Computed values

PET-MAD-S 1.6 (machine-learned potential) gives tetragonal SnCd₄Se₅ (I4̄) (+3% biaxial strain in (001), no Poisson relaxation) an E(ε) − E(0) of 15.03 meV per atom and a mean in-plane stress σ∥ (positive = tensile) of 2.444 GPa.

PBEsol predicts that K7NaSe4 (P-43m) has a mass per unit volume of 2.386 g/cm^3, a ⟨dNN⟩ of 3.231 Å, a lattice parameter along the a axis of 7.526 Å, an avg. distance from Na to its 4 NNs of 3.174 Å and an avg. distance from K to its 4 NNs of 3.272 Å.